1. AlHfZn4 (space group P6/mmm): rMS-RPBEl density of states within about 0.2 eV of the Fermi level 0.265 states/eV per atom
2. Ba2Cu2STeSe (space group Cm): PBEsol (remark: doubtful) static dielectric constant 18
3. Nb2VAl3 (space group C2/m): HSE06 volume 16 Å³ per atom
4. ordered HgS0.75Te0.25 (space group Pmn21): PET-MAD-S 1.6 (machine-learned potential) formation energy -0.2 eV per atom
5. FeO2 (iron dioxide) (space group P42nm), uniaxial strain ∥ [100]: +0.8%: PBEsol lattice constant c 2.816 Å, density 5.619 g/cm³, mean distance to the nearest neighbour 1.829 Å, shortest distance from O to its first shell of neighbours 1.829 Å, longest distance from O to its first shell of neighbours 1.861 Å, mean transverse strain -0.351 %
6. HfWS2Te2 (space group P3m1): optPBE-vdW volume 25 Å³ per atom
7. CaLaNi2As2 (space group P-3m1): r2SCAN formation energy -1.1 eV per atom
8. hexagonal close-packed strontium: vdW-DF-cx density of states within about 0.2 eV of the Fermi level 1.189 states/eV per atom, mean Fermi velocity 1.858 10⁵ m/s
9. RbGaSbH (space group P3m1): WC volume 26 Å³ per atom
10. ordered Hf0.5Zr2.5N (space group C2): PET-OMat-S (machine-learned potential) formation energy -1.0 eV per atom
11. ZnCN2 (space group R-3m), -2.4% biaxial strain in the (11-20) plane: PBEsol calculated smallest direct gap 3.218 eV
12. IrSF (space group P3m1): PBEsol+D3(BJ)-ATM+SOC hole mass (harmonic mean over directions) 0.919 m_e, shear modulus (Hill average) 36.31 GPa, Young's modulus (Hill average) 91.50 GPa, elastic constant C11 209.0 GPa, elastic constant C12 66.10 GPa
13. Ca3Mn2O5 (space group Immm): r2SCAN-L density of states within about 0.2 eV of the Fermi level 0.139 states/eV per atom, spin polarisation near the Fermi level -15.97 %, largest spin moment on one atom 3.165 μB
14. Li2AgAl (space group F-43m): r2SCAN density of states within about 0.2 eV of the Fermi level 0.307 states/eV per atom, mean Fermi velocity 10.53 10⁵ m/s, Drude plasma energy (mean over directions) 7.777 eV, resistivity times mean free path, ρλ (mean over directions) 8.920 10⁻¹⁶ Ω m²
15. YMgNS (space group R-3m): r2SCAN+D3(BJ) formation energy -1.4 eV per atom
16. InAl4SbAs4 (space group Imm2), +1% equibiaxial strain in (001): PBEsol lowest optical phonon at the zone centre (negative if imaginary) 50.67 cm⁻¹
17. GeO (germanium monoxide) (space group P4/nmm): r2SCAN+rVV10 highest zone-centre vibration of the computed cell 566.2 cm⁻¹
18. BeNa2I3Br (space group Cm): PBEsol lowest optical phonon at the zone centre (negative if imaginary) 31.05 cm⁻¹, mean electronic relative permittivity 3.335, long-wavelength refractive index (mean over directions) 1.826
19. Ti4B3C (space group Cm): PBEsol transverse speed of sound in a polycrystal 6.528 km/s, elastic Debye temperature 991.6 K
20. TiAgB (space group Cmcm), +2.4% biaxial strain parallel to (100), zero out-of-plane strain: TM density of states within about 0.2 eV of the Fermi level 0.443 states/eV per atom, energy relative to the unstrained cell 15.51 meV/atom, mean in-plane stress, positive in tension 8.179 GPa
21. ordered GaSb0.2As0.8 (space group I-4): PBEsol (remark: without LO-TO splitting) highest zone-center phonon frequency 258 cm⁻¹
22. spinel magnesium orthosilicate, uniaxial strain ∥ [111]: +1.5%: PBEsol+D3(BJ) energy relative to the unstrained cell 2.040 meV/atom, uniaxial stress, positive in tension 4.659 GPa
23. Mg3CdZn2Se6 (space group P3m1): r2SCAN mean electron effective mass 0.17 electron masses
24. AgAs3O6 (space group P2/m): PBEsol (remark: without LO-TO splitting) highest zone-center phonon frequency 596 cm⁻¹